the reaction Mo(N(CH3)2)4* → Mo(CH3NCH2)(N(CH3)2)3* + H* on Mo(110) precovered with 5.7 CH3 per nm², 1.75 nm² cell
functional: optB88-vdW//rev-vdW-DF2
remark: the same calculation in rev-vdW-DF2 missed its lab check on clean surfaces' barriers; any barrier to entering the layer is left out
ETS relative to the gas-phase reactant: -0.52 eV

transfer of one hydrogen atom from CH3CH(CH3)OH* to the surface, leaving CH3CH(CH2)OH*, on Ir(111) initially covered with 1.9 Cp rings/nm², 1.61 nm² cell
functional: RPBE//rev-vdW-DF2
remark: the layer has a lower arrangement that the search missed
ETS relative to the gas-phase reactant: 1.52 eV

reaction Ru(C6H6)(tmm)* → Ru(CH2C(CH)CH2)(C6H6)* + H* on Ru(0001) precovered with 10.1 H per nm², 1.59 nm² cell, tmm: trimethylenemethane
functional: RPBE//rev-vdW-DF2
remark: the search may have missed a lower arrangement of the layer; any barrier to entering the layer is left out
ETS relative to the gas-phase reactant: 0.83 eV

RhF6* dissociation to RhF5* + F* on F/Rh(111) with an initial coverage of 9.9 F atoms/nm², 1.01 nm² cell
functional: RPBE//rev-vdW-DF2
remark: any barrier to entering the layer is left out
ETS relative to the gas-phase reactant: 0.54 eV

reaction ScCp2Cl* → Sc(cyclo[CCHCHCHCH])CpCl* + H* on Al/Sc-terminated Al3Sc(111) precovered with 10.3 Sc per nm², 2.03 nm² cell
functional: optB88-vdW//rev-vdW-DF2
remark: the same calculation in rev-vdW-DF2 missed its lab check on clean surfaces' barriers; the surface itself rearranges
ETS relative to the gas-phase reactant: -3.24 eV

Ni(CH2CHCH2)2* dissociation to Ni(CH2CHCH2)(CH2CHCH)* and H* on the Al/Ni-terminated NiAl(110) surface at a preadsorbed CH3CH(CH2)CH3 coverage of 2.1 nm⁻², 0.94 nm² cell
functional: RPBE//rev-vdW-DF2
ETS relative to the gas-phase reactant: 1.68 eV
TS energy shift, covered minus clean surface, gas-referenced: 0.37 eV

surface reaction SiI3N(C(CH3)(NCH(CH3)2))(CH(CH3)2)(ads) → iPr-amd(ads) + SiI3(ads) on the Co/Si termination of CoSi2(110), iPr-amd: N,N'-diisopropylacetamidinate
functional: RPBE//rev-vdW-DF2
ETS relative to the gas-phase reactant: 2.34 eV